DFT results

PBEsol gives AlGa2SbAs2 (space group Cm, no. 8) a conduction-band effective mass of 0.04 m_0. PBE gives the yttrium chromium oxide YCrO3 (space group Pnma, no. 62) (remark: not the ground state) a softest optical mode frequency at q = 0 (negative if unstable) of 98.22 cm^-1. PBEsol predicts that monoclinic KO3Cl (space group P21/m) (+1.5% shear strain between [100] and [010]) has an average nearest-neighbor distance ⟨dNN⟩ of 1.754 angstrom, a shortest K nearest-neighbour distance of 2.774 angstrom and a d_max from K to its first coordination shell of 3.168 angstrom. PBE predicts that Al5Ga2P2As5 (space group R3m, no. 160) (uniaxial [1-100] strain of -1.5%) has an atomic volume of 22.6 Å³ per atom. PET-MAD-S 1.6 (machine-learned potential) gives Pt6InSb (space group P4/mmm) a softest optical mode frequency at q = 0 (negative if unstable) of 61.21 cm^-1. r²SCAN gives PbFCl-type BaFCl (pressurized to 1.5 GPa) an orientationally averaged effective hole mass (harmonic average) of 1.511 m_0. PBEsol predicts that Nb2CB (space group R-3m, no. 166) (in the unit cell of Mo2CB) has a computed band-gap energy of 0.00 eV. r²SCAN gives the potassium tin chloride KSn2Cl5 (space group I4/mcm, no. 140) (pressurized to 1 GPa) (remark: doubtful) a conduction-band effective mass of 0.48 m_0. r²SCAN predicts that the niobium zirconium oxide NbZr3O8 (space group Pmmm, no. 47) (remark: doubtful) has a N(E) within ~0.4 eV of EF of 0.330 states/eV per atom. PBE gives NaFeF3 (space group Cmcm) (+0.5% biaxial strain in the (010) plane) a d_max from Na to its first coordination shell of 2.621 angstrom. AM05 gives Sn (space group Fm-3m) an elastic stiffness constant C44 of 19.15 GPa and a Hill-averaged Poisson ratio of 0.445. Measurements on Sn (I41/amd) find a Poisson's ratio of 0.34 (polycrystal, rolled). PBE gives ordered Sn0.5Si0.5C (space group P-4m2, no. 115) a conduction-band effective mass of 0.31 m_0.